{"compound": "Sr2HfTiO6", "space_group": "Amm2, orthorhombic", "system": "under biaxial strain of -2.4% in the (001) plane", "method": "MACE-MPA-0+D3(BJ) (machine-learned potential)", "average volume per atom [Å^3/atom]": 12.8}
{"compound": "W2SeTe3", "system": "ultrathin sheet", "method": "DFT (PBEsol)", "remark": "doubtful", "electron affinity [eV]": 4.46}
{"compound": "TiGeO4", "space_group": "P21/c, monoclinic", "method": "DFT (PBE)", "E_form [eV/atom]": -2.29}
{"compound": "Sc2SeTe2", "system": "ultrathin sheet, uniaxially strained in-plane by +2.4%, normal to a shortest lattice vector, remaining dimensions unchanged", "method": "HSE06 hybrid DFT", "valence band maximum below the vacuum level [eV]": 5.74}